## Ti2AlN [R3m]
r2SCAN results
lattice constant a: 2.968 Å
lattice constant c: 20.56 Å

## Mg3LaAl8 [P3m1], Ge substituting for Al (site 1 of 4), 12.5% Ge
r2SCAN results
remark: doubtful: the k-mesh, or the interpolation on it, may be too coarse
lattice constant a: 5.590 Å
lattice constant c: 8.654 Å
mean distance from the doped site to its 6 nearest neighbours: 2.685 Å

## PdSn4 [P4/nbm, No. 125]
LDA results
density of states within about 0.2 eV of the Fermi level: 0.472 states/eV per atom

## Mg2CdHgSe4(010) slab [Cm, No. 8], 4.3 Å film
PET-OMat-S (machine-learned potential) results
surface energy: 0.26 J/m2